Computed values

crystal  system  theory  remark  isotropic hfcc a(³¹P) [MHz]  axial hyperfine parameter b of phosphorus-31 (with A∥ = a + 2b) [MHz]
zinc-blende gallium(III) phosphide  defect pair of a substitutional Mg impurity at the Ga site and a P-site vacancy, charge -3, spin 1/2, about Cs symmetry, nucleus: P with 4 Ga at 2.33 to 2.43 Å, 2.43 Å from the atom with the most spin, mean of 2 alike  PBEsol on HSE06 geometries  the isotropic part lacks core polarization; in a test radical the isotropic part was over 25% off the all-electron value  62.4  7.16